According to PBE+U, the cesium cobalt gallium fluoride CsCoGaF$_{6}$ (Imma) has a mean atomic volume of 16.1 Å3/atom.

According to DFT-PBEsol, ordered W$_{0.25}$Mo$_{0.75}$N (P$\bar{3}$m1) (-2.25% axial strain in the [0001] direction) has a mean atomic volume of 9.8 Å3/atom.

According to DFT-PBEsol, RuRhNiAl (F-43m) has a lowest optical phonon frequency at Γ (imaginary shown as negative) of 166.4 cm^-1.

At the PBE+D3(BJ) level, the magnesium zinc chloride Mg$_{2}$ZnCl$_{6}$ (C2/m) shows a minimum distance from Cl to its nearest neighbors of 2.474 Å and a maximum first-shell bond length around chlorine of 2.497 Å.

At the DFT-PBEsol level, Ba1 I1 P1 Zr1 (R3m) (-2.4% (10$\bar{1}$0) biaxial strain) shows a strain perpendicular to the (10$\bar{1}$0) plane of 2.506 %.

At the AM05 level, Ag2CdGeSe4 (P1) shows a computed bandgap energy of 0.00 eV.

At the DFT-PBE level, a 2D slab of Ge1 S1 Se1 (+2.4% in-plane uniaxial strain perpendicular to the shortest lattice vector) shows a lowest optical phonon frequency at Γ (imaginary shown as negative) of 111.2 cm^-1.

At the DFT-PBEsol level, a sheet of MoTe2 shows a lowest optical phonon frequency at Γ (imaginary shown as negative) of 118.1 cm^-1.